formula; symmetry; case; functional; result
Zn3MnTe4; R3m; magnetic moments in a 120° spiral; DFT-PBEsol; nearest-neighbor distance averaged over all atoms 2.639 angstrom
Mg2SnF6; P-62m; +1% [0001] uniaxial strain, lateral dimensions fixed; DFT-PBEsol; "nearest-neighbor distance averaged over all atoms 2.058 angstrom; shortest Sn–neighbor distance in the first coordination shell 2.450 angstrom; longest Sn–neighbour distance in the first coordination sphere 2.450 angstrom"
Pt2TiSe3Te3; P31m; +2.4% (0001) biaxial strain, out-of-plane dimension fixed; r²SCAN+D3(BJ); "nearest-neighbor distance averaged over all atoms 2.584 angstrom; shortest Te–neighbor distance in the first coordination shell 2.664 angstrom; longest Te–neighbour distance in the first coordination sphere 2.864 angstrom"
PbCuLa; P63mc; in the unit cell of DyCuPb; DFT-PBEsol; "nearest-neighbor distance averaged over all atoms 2.789 angstrom; mean La-site bond distance (CN = 14) 3.281 angstrom"
ZnSn4Se2Te3; R3m; in the unit cell of Sn4CdSe2Te3; DFT-r2SCAN; "nearest-neighbor distance averaged over all atoms 2.895 angstrom; mean Zn-site bond distance (CN = 6) 2.988 angstrom"
Rb2TeCl4Br2; I4/mmm; on the lattice of Cs2TeCl4Br2; DFT-HSE06; "nearest-neighbor distance averaged over all atoms 2.873 angstrom; mean Rb-site bond distance (CN = 12) 3.867 angstrom"
Al3Zn2AuY3; P-62m; in the unit cell of Y3NiZn2Al3; DFT-r2SCAN; "nearest-neighbor distance averaged over all atoms 2.770 angstrom; mean Au-site bond distance (CN = 9) 2.761 angstrom"
PtCr; Pmma; -3% (001) biaxial strain, out-of-plane dimension fixed; DFT-r2SCAN; "nearest-neighbor distance averaged over all atoms 2.625 angstrom; shortest Pt–neighbor distance in the first coordination shell 2.625 angstrom; longest Pt–neighbour distance in the first coordination sphere 2.749 angstrom"
SnCd4Se2Te3; R-3m; in the unit cell of Pb4SnSe2Te3; DFT-r2SCAN; "nearest-neighbor distance averaged over all atoms 3.156 angstrom; mean Cd-site bond distance (CN = 6) 3.179 angstrom"
NiCo2Fe5; I4/mmm; +2% (001) biaxial strain, out-of-plane dimension fixed; DFT-r2SCAN; "nearest-neighbor distance averaged over all atoms 2.495 angstrom; shortest Ni–neighbor distance in the first coordination shell 2.495 angstrom; longest Ni–neighbour distance in the first coordination sphere 2.495 angstrom"
Co2Fe2Mn3; Fmmm; +2.4% [001] uniaxial strain, lateral dimensions fixed; DFT-r2SCAN; "nearest-neighbor distance averaged over all atoms 2.491 angstrom; shortest Co–neighbor distance in the first coordination shell 2.445 angstrom; longest Co–neighbour distance in the first coordination sphere 2.982 angstrom"
AuCeGe; P63mc; -2.4% (11-20) biaxial strain, out-of-plane dimension fixed; DFT-PBEsol; "nearest-neighbor distance averaged over all atoms 2.690 angstrom; shortest Au–neighbor distance in the first coordination shell 2.520 angstrom; longest Au–neighbour distance in the first coordination sphere 2.540 angstrom"